{"compound": "Ti₃Ru₂Pt", "space_group": "P4/mmm", "system": "(101) slab, 8.8 Å thick layer", "method": "DFT-PBEsol", "density of states within about 0.2 eV of the Fermi level [states/eV per atom]": 0.762}
{"compound": "HfZrAuAg", "space_group": "P4mm", "system": "(110) slab, 4.9 Å thick layer", "method": "HSEsol", "density of states within about 0.2 eV of the Fermi level [states/eV per atom]": 0.705}
{"compound": "Zr₃MoAl₂N₂", "space_group": "P3m1", "system": "(112̄0) slab, 7.9 Å thick layer", "method": "hybrid DFT (HSE06)", "density of states within about 0.2 eV of the Fermi level [states/eV per atom]": 0.372}
{"compound": "SrSn4", "space_group": "Cmcm", "system": "(110) surface, 13.7 Å film", "method": "hybrid DFT (HSE06)", "density of states within about 0.2 eV of the Fermi level [states/eV per atom]": 0.408}
{"compound": "ZrNiB₄", "space_group": "Cmmm", "system": "(010) slab, 9.1 Å thick layer", "method": "DFT (r2SCAN)", "density of states within about 0.2 eV of the Fermi level [states/eV per atom]": 0.231}
{"compound": "TiCoNi₂Si₂", "space_group": "P2₁/m", "system": "(001) slab, 13.9 Å thick layer", "method": "DFT (LDA)", "density of states within about 0.2 eV of the Fermi level [states/eV per atom]": 0.701}
{"compound": "La2PdCu", "space_group": "Amm2", "system": "(010) surface, 5.9 Å film", "method": "vdW-DF-cx", "density of states within about 0.2 eV of the Fermi level [states/eV per atom]": 1.110}
{"compound": "Au₂Al", "space_group": "Pnma", "system": "(001) slab, 4.4 Å thick layer", "method": "DFT-PBEsol", "remark": "doubtful", "density of states within about 0.2 eV of the Fermi level [states/eV per atom]": 0.520}
{"compound": "LaPd₄In₂", "system": "slab cut parallel to the (101) plane, thickness: approx. 9 Å, indexing: ordered cell, substitution: Sn for outermost In", "method": "DFT (r2SCAN)", "density of states within about 0.2 eV of the Fermi level [states/eV per atom]": 0.414}
{"compound": "NbVMo₂", "space_group": "Fm3̄m", "system": "(110) slab, 8.8 Å thick layer", "method": "DFT-PBEsol", "density of states within about 0.2 eV of the Fermi level [states/eV per atom]": 0.973}
{"compound": "Ta₈Ru", "space_group": "I4/mmm", "system": "(110) slab, 20.7 Å thick layer", "method": "DFT (LDA)", "density of states within about 0.2 eV of the Fermi level [states/eV per atom]": 1.015}
{"compound": "HfIrGe", "space_group": "Pnma", "system": "(100) slab, 12.9 Å thick layer", "method": "DFT-PBEsol", "density of states within about 0.2 eV of the Fermi level [states/eV per atom]": 0.443}
{"compound": "LaAlGe₂", "space_group": "Cmcm", "system": "(001) slab, 11.8 Å thick layer", "method": "DFT (LDA)", "density of states within about 0.2 eV of the Fermi level [states/eV per atom]": 0.416}
{"compound": "NbPd", "space_group": "C2/m", "system": "(100) slab, 9.1 Å thick layer", "method": "DFT (LDA)", "density of states within about 0.2 eV of the Fermi level [states/eV per atom]": 1.001}
{"compound": "Pd₄AuIn", "space_group": "C2/m", "system": "(100) slab, 16.8 Å thick layer", "method": "MGGAC", "remark": "doubtful", "density of states within about 0.2 eV of the Fermi level [states/eV per atom]": 0.425}
{"compound": "Hf2ZnSi", "space_group": "P21/m", "method": "DFT (r2SCAN)", "density of states within about 0.2 eV of the Fermi level [states/eV per atom]": 0.493}
{"compound": "SrMgIn₃", "space_group": "I4̄m2", "system": "(100) slab, 4.7 Å thick layer", "method": "DFT (r2SCAN)", "remark": "doubtful", "density of states within about 0.2 eV of the Fermi level [states/eV per atom]": 0.346}
{"compound": "Zr₃Ni", "space_group": "Cmcm", "method": "hybrid DFT (HSE06)", "density of states within about 0.2 eV of the Fermi level [states/eV per atom]": 0.825}
{"compound": "LaO", "space_group": "I-43m", "system": "(110) surface, 10.5 Å film", "method": "HSEsol", "density of states within about 0.2 eV of the Fermi level [states/eV per atom]": 0.501}
{"compound": "VCr₂Mn", "space_group": "I4/mmm", "system": "(100) slab, 4.0 Å thick layer", "method": "DFT-PBEsol", "density of states within about 0.2 eV of the Fermi level [states/eV per atom]": 1.218}
{"compound": "VFe₂Pt₂", "space_group": "C2/m", "system": "(110) slab, 9.5 Å thick layer", "method": "DFT (r2SCAN)", "remark": "doubtful", "density of states within about 0.2 eV of the Fermi level [states/eV per atom]": 0.756, "spin polarisation near the Fermi level [%]": -44.57, "largest spin moment on one atom [μB]": 3.144}
{"compound": "MgHf₂Ni₄Al", "space_group": "P3̄m1", "system": "(112̄0) slab, 10.3 Å thick layer", "method": "HSEsol", "density of states within about 0.2 eV of the Fermi level [states/eV per atom]": 0.474}
{"compound": "ZrAu2Al2", "space_group": "P4/nmm", "system": "(100) surface, 6.1 Å film", "method": "v2-sregTM", "density of states within about 0.2 eV of the Fermi level [states/eV per atom]": 0.666}
{"compound": "Hf₃NbN₄", "space_group": "R3̄m", "system": "(112̄0) slab, 7.9 Å thick layer", "method": "HISS", "density of states within about 0.2 eV of the Fermi level [states/eV per atom]": 0.419}
{"compound": "CaCu₂Si", "space_group": "P6₃/mmc", "system": "(101̄0) slab, 10.5 Å thick layer", "method": "DFT (r2SCAN)", "remark": "doubtful", "density of states within about 0.2 eV of the Fermi level [states/eV per atom]": 0.431}
{"compound": "Y₇Pt₂Se₂", "space_group": "Imm2", "system": "(010) slab, 7.5 Å thick layer", "method": "HSE12", "density of states within about 0.2 eV of the Fermi level [states/eV per atom]": 0.860}
{"compound": "HgSn3SbAs", "space_group": "P21/m", "system": "(010) surface, 6.1 Å film", "method": "DFT (r2SCAN)", "density of states within about 0.2 eV of the Fermi level [states/eV per atom]": 0.391}
{"compound": "CaRhP", "space_group": "I4₁md", "system": "(100) slab, 8.2 Å thick layer", "method": "DFT-PBEsol", "density of states within about 0.2 eV of the Fermi level [states/eV per atom]": 0.513}
{"compound": "Zr₂PtSi₂", "space_group": "Immm", "system": "(100) slab, 3.8 Å thick layer", "method": "hybrid DFT (HSE06)", "remark": "doubtful", "density of states within about 0.2 eV of the Fermi level [states/eV per atom]": 0.738}
{"compound": "PdTeSe", "space_group": "P2₁/m", "system": "(010) slab, 9.8 Å thick layer", "method": "DFT (r2SCAN)", "density of states within about 0.2 eV of the Fermi level [states/eV per atom]": 0.335}
{"compound": "TaNb4Mn5", "space_group": "P4/mmm", "system": "(101) surface, 11.9 Å film", "method": "WC", "density of states within about 0.2 eV of the Fermi level [states/eV per atom]": 0.826}
{"compound": "HfZrCN", "space_group": "I4̄m2", "system": "(100) slab, 11.5 Å thick layer", "method": "MS1", "remark": "doubtful", "density of states within about 0.2 eV of the Fermi level [states/eV per atom]": 0.186}